compound & symmetry & case & functional & remark & γ_surf [J m⁻²] & expt. \\
\hline
pyrite-type PdSe2 & - & (010) facet, 6.3 Å thick & DFT (PBE) & - & 0.18 & - \\
Cu5Ni & Cmmm & (010) facet, 15.9 Å thick & EAM (force field) & - & 1.50 & - \\
O5Sn2Zn & Cmcm & (001) facet, 15.6 Å thick & PBE+D3 & doubtful: it includes the strain energy of another functional's geometry & 1.80 & - \\
anti-NiAs-type NNb & - & (10-10) facet, 12.8 Å thick & DFT (r2SCAN) & - & 2.45 & - \\
rock-salt ClLi & Fm-3m & (110) facet, 5.4 Å thick & DFT (LDA) & - & 0.52 & - \\
SiTi & Cmmm & (010) facet, 12.4 Å thick & MACE-MPA-0 (machine-learned potential) & - & 1.22 & - \\
Cd2SSe & R-3m & (11-20) surface, 4.0 Å film & DFT (PBE) & - & 0.30 & - \\
fcc Ca & Fm-3m & (110) surface, 11.7 Å film & DFT (r2SCAN) & - & 0.59 & - \\
PdSe & P6_3/mmc & (10-10) facet, 6.6 Å thick & MACE-MPA-0 (machine-learned potential) & - & 0.35 & - \\
Al2Mg & Cmcm & (100) facet, 4.2 Å thick & PET-MAD-S 1.6 (machine-learned potential) & - & 0.87 & - \\
Si4TiZr & Pmmn & (010) facet, 7.2 Å thick & PET-OMat-S (machine-learned potential) & - & 1.56 & - \\
O3Ti2 & R-3c & (0001) facet, 11.5 Å thick & PET-OMat-S (machine-learned potential) & - & 1.23 & - \\
Pt2GeSi & Pmc21 & (010) surface, 18.0 Å film & DFT (PBEsol) & - & 1.93 & - \\
GaN3Sc2 & P-3m1 & (10-10) facet, 10.8 Å thick & DFT (PBEsol) & - & 2.88 & - \\
GeSiW & C2/m & (001) facet, 12.2 Å thick & DFT (PBE) & - & 1.27 & - \\
C3ScZr2 & I4/mmm & (001) facet, 6.9 Å thick & DFT (LDA) & - & 1.96 & - \\
Al2BInSb4 & R3m & (11-20) facet, 6.3 Å thick & SevenNet-0 (machine-learned potential) & - & 0.19 & - \\
NiPtRu2 & C2/m & (010) facet, 4.0 Å thick & DFT (PBE) & - & 2.43 & - \\
NiAs-type BiNi & P6_3/mmc & (10-10) facet, 7.2 Å thick & DFT (LDA) & - & 1.14 & - \\
TiO2(B) & C2/m & (100) surface, 5.9 Å film & SevenNet-0 (machine-learned potential) & - & 0.40 & TiO2 (rutile, P42/mnm): mean surface energy = 2.2 J/m² (calorimetry) \\
F4MgZn & Cmmm & (100) facet, 6.7 Å thick & SevenNet-l3i5 (machine-learned potential) & - & 0.41 & - \\
hcp Pb & - & (10-10) facet, 17.9 Å thick & DFT (r2SCAN) & doubtful: this method may have relaxed the cell to another structure than the given one & 0.30 & Pb (fcc, Fm-3m): mean surface energy = 0.56 J/m² \\
wurtzite BP & - & (10-10) facet, 11.0 Å thick & DFT (LDA) & doubtful: it includes the strain energy of another functional's geometry & 1.76 & - \\
MgGeP2 & Pna21 & (010) surface, 12.2 Å film & PBE+D3(BJ) & doubtful: it includes the strain energy of another functional's geometry & 0.85 & - \\
orthorhombic PtSi & - & (100) facet, 11.2 Å thick & DFT (PBEsol) & - & 1.76 & - \\
Mg2S3Sn & P-3m1 & (10-10) facet, 13.1 Å thick & PET-OMat-S (machine-learned potential) & - & 0.63 & - \\
AgMg & R-3m & (11-20) facet, 7.5 Å thick & EAM (force field) & - & 0.70 & - \\
AgI & Fm-3m & (110) surface, 8.5 Å film & DFT (LDA) & doubtful: it includes the strain energy of another functional's geometry & 0.46 & - \\
Ge2Hf & Cmcm & (001) facet, 7.5 Å thick & PET-OMAD-S (machine-learned potential) & - & 1.35 & - \\
AuGaHf & P-6m2 & (11-20) facet, 8.9 Å thick & MACE-MPA-0 (machine-learned potential) & - & 1.49 & - \\
HgMgS2 & P4/mmm & (110) facet, 8.1 Å thick & DFT (r2SCAN) & - & 0.35 & - \\
fluorite-type NiSi2 & - & (111) facet, 15.7 Å thick & LDA (VWN) & doubtful: it includes the strain energy of another functional's geometry & 1.31 & - \\